Simulation summary

* α-quartz SiO2(10-10) with 7.6 vicinal silanols per nm², surface O atom (bonded to Si, and to Si of the adsorbate; accepting an H bond from O; 0.2 Å below the adsorbate-free surface's top heavy atom) beside the adsorbed product of the step O-H* + SiMe3(NMe2) → O-SiMe3* + HNMe2, coverage 0.76 per nm²: HSE06 ΔSCF on r2SCAN+rVV10 geometries (remark: its lab check passed, but had no case like this; the product may have lower forms) core-level O 1s binding energy (from the vacuum level of the adsorbate-free surface, calibrated to one measured line) 537.75 eV, core-level O 1s binding-energy shift (relative to the substrate's own line) -0.34 eV
* hydroxylated monoclinic HfO2(-111), with 2.3 terminal OH and 2.3 bridging OH per nm², surface O atom (bonded to 3 Hf; 2.0 Å below the surface's top heavy atom; one of 3 alike): PBEsol ΔSCF on r2SCAN+rVV10 geometries (remark: its lab check passed, but had no case like this) core-level O 1s binding energy (from the vacuum level, calibrated to one measured line) 534.92 eV, core-level O 1s binding-energy shift (relative to the substrate's own line) -0.43 eV
* OH-terminated amorphous Al2O3 (7.2 OH nm⁻²), surface O atom (bonded to H and 2 Al; donating an H bond to Cl; 2.4 Å below the adsorbate-free surface's top heavy atom) beside reacted SiMe3Cl (split into C3H9Si (on O) and Cl (with no bond to the surface)), coverage 0.90 per nm²: HSE06 ΔSCF on r2SCAN+rVV10 geometries (remark: its lab check passed, but had no case like this; one small patch, and a learned potential made the glass; the surface is metastable, as it has a lower form; other products may be lower) core-level O 1s binding energy (from the vacuum level of the adsorbate-free surface, calibrated to one measured line) 538.11 eV, core-level O 1s binding-energy shift (relative to the substrate's own line) 2.12 eV